DFT results

Sr₂MnO₂Cl₂ (I4/mmm, No. 139) by r²SCAN -> net magnetic moment μ 0.00 μ_B/atom
Sc₅ZnGa (R3m, No. 160) by r²SCAN -> cell volume per atom 20.9 Å³/atom